First-principles data

Within DFT-r2SCAN, cubic ordered Mg0.25Zn0.75Te(100) surface (P-43m) is found to have an adsorption energy of NH3 by r2SCAN of -0.83 eV.
Within DFT-r2SCAN, the (110) surface of NiGe (Pm-3m) is found to have an adsorption energy of NH3 by r2SCAN of -0.40 eV.
Within DFT-r2SCAN, monoclinic Ba3Cu4Sb4 (C2/m) is found to have an adsorption energy of NH3 by r2SCAN of -0.78 eV and an adsorption energy of H2O less that of NH3 by r2SCAN of -0.204 eV.
orthorhombic Mn2FeGe3(001) surface (Cmmm) was studied in DFT-r2SCAN, where its adsorption energy of NH3 by r2SCAN equals -0.16 eV.
tetragonal Mo3B2 (P4/mbm) was studied in DFT-r2SCAN (remark: −1.47 eV on another face), where its adsorption energy of NH3 by r2SCAN equals -1.19 eV.
Within DFT-r2SCAN, trigonal MgAl2Si2(10-11) surface (P-3m1) (slab: large) is found to have an adsorption energy of NH3 by r2SCAN of -1.06 eV.
The (010) surface of Ag2CdSnSe3S (Cm) was studied in DFT-r2SCAN, where its adsorption energy of NH3 by r2SCAN equals -1.11 eV.
rutile-type tungsten dioxide(110) surface (slab: large) was studied in DFT-r2SCAN, where its adsorption energy of NH3 by r2SCAN equals -1.76 eV.